{"formula": "bond-breaking step H2O2* → OOH* + hydrogen adatom on rhodium (111) with a preadsorbed CO density of 9.9 nm⁻²", "case": "1.01 nm² cell", "xc": "optB88-vdW//rev-vdW-DF2", "remark": "not checked against measurements; an adsorbed state may be short-lived", "reaction energy for separately adsorbed reactants and products [eV]": 0.40}
{"formula": "CH3CH2I* → C2H5* + I* on EtCp-precovered Ir(111) (1.9 EtCp/nm²)", "case": "1.61 nm² cell", "xc": "RPBE//rev-vdW-DF2", "remark": "not checked against measurements", "reaction energy for separately adsorbed reactants and products [eV]": -0.84}
{"formula": "hydroxylated α-cristobalite SiO2(101) (single silanols, 4.9 OH/nm²)", "case": "reaction O-InEt2* + NH3 → O-InEt(NH2)* + C2H6 (co-reactant's ligand exchange; following O-H* + InEt3 → O-InEt2* + C2H6; the grafted In is bonded to one O and one OH of the surface), 1.63 nm² cell", "xc": "HSE06-D3(BJ)//r2SCAN+rVV10 with a CCSD(T) cluster correction", "remark": "not checked against measurements", "net energy change from isolated reactants to isolated products [eV]": -0.59, "reaction energy from isolated reactants to adsorbed products (before desorption) [eV]": -0.83, "energy of desorption of the volatile reaction product [eV]": 0.25}